Computed values

When YSn2 [Fddd] is calculated with SG4, the density of states within about 0.4 eV of the Fermi energy is 0.481 states/eV per atom.
We ran r2SCAN+rVV10 on a neutral Pd vacancy (site 1 of 5) in CrPd12Bi3 [P4/mmm] (32-atom cell) and found that its density of states within about 0.4 eV of the Fermi energy is 0.575 states/eV per atom, its near-EF spin polarization is 28.83 %, its net spin magnetic moment per cell is 8.245 μ_B and its largest local magnetic moment (spin contribution) is 3.589 μ_B.